At the r2SCAN+rVV10 level, the reaction O-H* + hexyne → O-(hexyne·H)* (hexyne = 3-hexyne) on amorphous TiO2 with 4.1 OH per 100 Å² of surface (1.46 nm² of surface per supercell) (remark: one patch of a glass that a learned potential made) shows a final-state (FS) bond length of the new H–C bond of 1.09 Å and a final-state (FS) bond length of the new C–O bond of 1.41 Å.

According to r2SCAN+rVV10, the reaction Mo(cht)(CO)2* + H2 → MoH(CO)2(cht·H)* on amorphous Si3N4 with 4.3 NH2 and 4.3 NH per nm², carrying the product of Mo(cht)(CO)3 → Mo(cht)(CO)2* + CO (1.16 nm² cell) (remark: its edge-sharing tetrahedra may be unusually reactive; one patch of a glass that a learned potential made; the slab has a lower form) has a final-state (FS) bond length of the new H–C bond of 1.14 Å and a final-state (FS) bond length of the new Mo–H bond of 1.78 Å.

According to r2SCAN+rVV10, the reaction Si-H* + Ru(PhEt)(Et-chd) → Si-Ru(Et-chd)(PhEt·H)* (Ru(PhEt)(Et-chd) = (1-ethyl-1,4-cyclohexadiene)(ethylbenzene)ruthenium) on H-capped silicon (100)-(2×1) surface, one H on each atom of the dimers (1.18 nm² of surface per supercell) (remark: the path runs on past a lower product) has a final-state (FS) bond length of the new H–C bond of 1.18 Å and a final-state (FS) bond length of the new Ru–Si bond of 2.51 Å.

According to r2SCAN+rVV10, the reaction O-H* + Ru(chd)(CO)3 → O-Ru(CO)3(chd·H)* (Ru(chd)(CO)3 = tricarbonyl(1,3-cyclohexadiene)ruthenium) on O-terminated TiN(111) with 1 ML O on the sites of the next N layer and H on 1/3 of the O atoms (0.93 nm² of surface per supercell) has a final-state (FS) bond length of the new H–C bond of 1.10 Å and a final-state (FS) bond length of the new Ru–O bond of 2.18 Å.

At the r2SCAN+rVV10 level, the reaction O-H* + Ru(tmm)(CO)3 → O-Ru(CO)3(tmm·H)* (Ru(tmm)(CO)3 = tricarbonyl(trimethylenemethane)ruthenium) on amorphous SiO2 with 4.1 OH per 100 Å² of surface (1.45 nm² of surface per supercell) (remark: one patch of a glass that a learned potential made; the reference surface relaxed to a lower form; the slab has a lower form) shows a final-state (FS) bond length of the new H–C bond of 1.09 Å and a final-state (FS) bond length of the new Ru–O bond of 2.13 Å.

At the r2SCAN+rVV10 level, the reaction O-H* + Ru(PhEt)(Et-chd) → O-Ru(PhEt)(Et-chd·H)* (Ru(PhEt)(Et-chd) = (1-ethyl-1,4-cyclohexadiene)(ethylbenzene)ruthenium) on Cu2O(100) slab with 5.6 bridge-bonded OH per nm² (native Cu oxide model) (1.43 nm² of surface per supercell) shows a final-state (FS) bond length of the new H–C bond of 1.10 Å and a final-state (FS) bond length of the new Ru–O bond of 2.13 Å.

At the r2SCAN+rVV10 level, the reaction O-H* + IMe → O* and (IMe·H)* (IMe = 1,3-dimethylimidazol-2-ylidene) on amorphous Al2O3 with 7.2 OH per 100 Å² of surface (1.11 nm² of surface per supercell) (remark: one patch of a glass that a learned potential made; the slab has a lower form) shows a final-state (FS) bond length of the new H–C bond of 1.09 Å.

At the r2SCAN+rVV10 level, the reaction O-H* + Mo(cht)(CO)3 → O-Mo(CO)3(cht·H)* (Mo(cht)(CO)3 = tricarbonyl(cycloheptatriene)molybdenum) on amorphous Ta2O5 with 4.7 OH per 100 Å² of surface (1.27 nm² of surface per supercell) (remark: one patch of a glass that a learned potential made; the slab has a lower form) shows a final-state (FS) bond length of the new H–C bond of 1.09 Å and a final-state (FS) bond length of the new Mo–O bond of 2.08 Å.